the gas-phase dissociation CuCl(OH2) → Cu(OH2) + Cl by ωB97M-V//ωB97X-D3(BJ) (remark: not checked against measurements) -> D_0 4.74 eV
the gas-phase reaction NbHCl4 → NbCl4 + H by a collision-limit estimate on PBE0-D3(BJ) (remark: not checked against measurements) -> upper-limit estimate of log10(k∞ / s⁻¹) at T = 200 °C -3.4, upper-limit estimate of log10(k∞ / s⁻¹) at T = 300 °C 0.1, upper-limit estimate of log10(k∞ / s⁻¹) at T = 400 °C 2.5
bare TiN(100), reaction ethanedithiol → C2H5S2* + H* (by S-H scission, on the surface's metal atoms; ethanedithiol = 1,2-ethanedithiol), 1.16 nm² cell by optB88-vdW//r2SCAN+rVV10 (remark: r2SCAN+rVV10 missed its lab check on barriers; a structure isn't fully relaxed) -> transition-state energy relative to the separated reactants -0.60 eV
ferroelectric Pca2_1 Hf0.5Zr0.5O2(111) film sandwiched between Ru(0001) electrodes under short-circuit conditions, 6 cation planes thick, ordered alloy, at -2% biaxial strain, hcp Ru strained to fit the film, abrupt single-domain model, polarization counted from cubic fluorite by LDA on r2SCAN+rVV10 geometries (remark: the same calculation in HSE06 missed its lab check) -> n-type SBH (polarization away from the interface) 1.49 eV, n-type Schottky barrier with polarisation pointing towards the interface 1.70 eV, p-type SBH (polarization away from the interface) 2.52 eV, φBp at the interface where P points from the film into the electrode 2.31 eV
amorphous SiO2 with 4.1 OH per nm², reaction O-H* + Ru(dmpd)2 → O-Ru(dmpd)* + Hdmpd (Ru(dmpd)2 = bis(2,4-dimethylpentadienyl)ruthenium) at a full inhibitor layer of bis(dimethylamino)dimethylsilane (bound by SiMe2(NMe2)2 + H* → SiC4H12N* + C2H7N; 2.1 per nm²), 1.45 nm² cell, gas at 10 Pa by transition-state theory on optB88-vdW//r2SCAN+rVV10 (remark: not checked against measurements; from a constrained structure, not a true saddle; one patch of a glass that a learned potential made; the slab has a lower form; with estimated vibrations) -> Arrhenius activation energy for reaction from the adsorbed state (250 °C) 1.82 eV, log10 of the forward rate constant from the adsorbed state (s⁻¹) at 250 °C -4.0, log10(k_rev/s⁻¹) at 250 °C 9.5, base-10 logarithm of the reactive sticking coefficient, 250 °C -12.5
one vanadium atom on an unsupported, defect-free monolayer of 1H-WS2 by HSE06+rVV10 on r2SCAN+rVV10 geometries (remark: the same calculation in r2SCAN+rVV10 missed its lab check; a lower state that displaces an atom of the sheet isn't counted) -> E_bind at the most favourable binding site, free-atom reference, positive when bound 1.52 eV
reaction Mo((CH3)3CN)2(N(CH3)2)2* → Mo((CH3)3CN)2(N(CH3)2)* + N(CH3)2* on Mo(110) precovered with 9.1 O per nm², 1.75 nm² cell by harmonic transition-state theory on RPBE//rev-vdW-DF2 (remark: the saddle has no imaginary mode on a rigid slab; may be too fast, as any rise to the separated fragments isn't counted) -> base-10 logarithm of the reaction probability per incident gas molecule at 300 °C, if not blocked by the layer -30.0
chlorine substituting for oxygen in amorphous gallium zinc oxide with Ga:Zn = 1:5, Fermi level at the conduction band minimum, against ½Cl2 and ½O2 by HSE (remark: a learned potential made the glass; not checked against measurements) -> formation energy spread (1σ) over sites at charge +1 0.63 eV
gas-phase negative ion formation via e⁻ + TaCl2Br2 → TaCl2Br + Br⁻ by B2GP-PLYP-D3(BJ)//ωB97X-D3(BJ) (remark: not checked against measurements; a ground state's spin is unsure) -> thermodynamic threshold (T = 0 K) 0.69 eV
gas-phase reaction Ga(iPr)3 → Ga(iPr)2 + iPr by a collision-limit estimate on ωB97M(2)//PBE0-D3(BJ) (remark: not checked against measurements) -> upper-limit estimate of log10(k∞ / s⁻¹) at T = 200 °C -10.0, upper-limit estimate of log10(k∞ / s⁻¹) at T = 300 °C -4.7, upper-limit estimate of log10(k∞ / s⁻¹) at T = 400 °C -0.9
substitutional Ge at a top-layer Al site of the Al-terminated RuAl(100) surface by rev-vdW-DF2 -> vertical position of Ge above the clean surface's outermost atoms 0.09 angstrom, off-centre displacement of the germanium atom 0.09 angstrom, minimum Ge–Ru interatomic distance 2.49 angstrom, minimum Ge–Al interatomic distance 2.93 angstrom, Bader net atomic charge Q(Ge) 0.02 e, maximum relaxation distance of any host atom 0.03 angstrom
pristine am-InGaZnO4 surface, C atom (bonded to 3 H and C; 0.9 Å above the adsorbate-free surface's top heavy atom) of intact adsorbed Si(OEt)4, coverage 0.86 per nm² by r2SCAN ΔSCF on r2SCAN+rVV10 geometries (remark: not checked against measurements; one small patch, and a learned potential made the glass; at best metastable, as a reacted form is lower) -> core-level C 1s binding-energy shift (relative to C bonded to 3 H and C in gaseous Si(OEt)4) 0.36 eV, initial-state part of the C 1s shift (relative to C bonded to 3 H and C in gaseous Si(OEt)4) 1.61 eV, final-state (screening) part of the C 1s shift (relative to C bonded to 3 H and C in gaseous Si(OEt)4) -1.25 eV
clean W(110), isopropoxodimethylaluminium adsorbed on a full inhibitor layer of butanethiol (bound by BuSH → C4H9* + S* + ½ H2; 2.7 per nm²), 1.48 nm² cell by transition-state theory on optB88-vdW//r2SCAN+rVV10 (remark: not checked against measurements; with estimated vibrations) -> activation energy for molecular desorption from the Arrhenius equation at 250 °C 0.80 eV, log10 of the rate coefficient for molecular desorption in s⁻¹ at 150 °C 10.3, log10 of the rate coefficient for molecular desorption in s⁻¹ at 250 °C 12.2
Si28B24N54C8H10 model of amorphous SiBCN with 8 at.% hydrogen, reaction Si-C + HF → Si-F + H-C of one molecule with one Si-C bond, at one 1.96 Å bond picked as typical, with the attacked Si bonded to 3 N and 1 C, and the leaving C to 1 B and 3 Si at angles of 80°, 108° and 134° to the bond by PBE0-D3(BJ) on r2SCAN+rVV10 geometries (remark: the glass is a bond-switching model; this glass's gap and easiest reactions may be those of defects) -> calculated zone-center band gap of the bare supercell before adding the molecule 4.09 eV
(21-33) twin in WC-type TaN by r²SCAN (remark: a lower structure may exist) -> site-to-nucleus distance of the largest interstitial site 2.14 angstrom
gaseous SnCl3(OSiH3)⁺, doublet, cation of: trichloro(siloxo)tin by ωB97X-D3(BJ) (remark: the ion is at best metastable) -> shortest central atom–ligand distance d(Sn–Cl) 2.239 angstrom, longest Sn–Cl distance from the central atom to a ligand 2.252 angstrom, Sn–O distance 2.076 angstrom, smallest chlorine–tin–chlorine angle 116 degrees, largest Cl–Sn–Cl bond angle 118 degrees, narrowest Cl–Sn–O angle 100 degrees
baddeleyite-type HfO2, Hf interstitial, net spin 1 μB at charge +1 and 0 μB at charge 0, in a metastable form at charge 0 by HISS + one-dimensional multiphonon theory with HSE06 coupling (remark: near or past the s-wave limit, so it only shows fast capture; such values missed their lab check badly, and real capture can be far faster) -> σn(T = 300 K) for direct multiphonon capture of an electron at a defect of charge +1 3.2e-13 cm²
amorphous oxide with a metal composition of In:Ga:Zn = 5:1:3, Zn atom (bonded to 4 O; 3.88 Å from the defect) at an O vacancy (charge +2; the missing O was bonded to 3 In and 1 Ga; nearest metals In at 2.3 Å, In at 2.3 Å, Ga at 2.5 Å, In at 2.6 Å and In at 3.4 Å) by r²SCAN (remark: such values missed their lab check; a learned potential made the glass; the sign means little, as η is near 1) -> ⁶⁷Zn quadrupole coupling constant (C_Q) -12.0 MHz, electric field gradient asymmetry parameter 0.99
orthorhombic La1 Sn1 (Cmcm), r2SCAN structure, axes c < a < b by r²SCAN -> (ρ₀λ)_a, constant mean free path 83.5 ×10⁻¹⁶ Ω m², product of bulk resistivity and electron mean free path for current along b, with constant mean free path 37.9 ×10⁻¹⁶ Ω m², ρ₀λ product along c (constant mean free path approximation) 11.1 ×10⁻¹⁶ Ω m², ρ·λ (constant-MFP model, with ρ taken as 3/Tr σ) 23.4 ×10⁻¹⁶ Ω m²
dissociation of adsorbed CH3C(O)2N into adsorbed CH3C(O)N and O on Cu(111) by optB88-vdW//rev-vdW-DF2 (remark: not checked against measurements) -> energy of reaction with all species adsorbed separately -1.33 eV
ScPd (Pm-3m), r2SCAN structure by r²SCAN -> ⟨vF⟩ 7.34 ×10⁵ m/s
aqueous-phase ligand substitution [Cu(H2O)6]²⁺ + C3H5O3⁻ → [Cu(C3H5O3)(H2O)4]⁺ + 2 H2O, ligand, in any protonation state: L-lactate by ωB97M-V/SMD//B3LYP-D4 with no outer waters (remark: this method missed its lab check; the method's mean absolute error on like measurements is 8.1 log units) -> log K for binding at 25 °C 8.6, standard Gibbs free energy of reaction at 25 °C -49.3 kJ mol⁻¹
gaseous TeOCl2, name: dichlorooxotellurium by ωB97X-D3(BJ) -> Hirshfeld charge q(Te) 0.66 e, Hirshfeld charge q(O) -0.40 e, partial charge per Cl atom (Hirshfeld) -0.13 e
the reaction CH3NH2* → CH3NH* + H* on Si-terminated TaSi2(10-12) by r2SCAN+rVV10//rev-vdW-DF2 (remark: not checked against measurements) -> energy of reaction with all species adsorbed separately -0.88 eV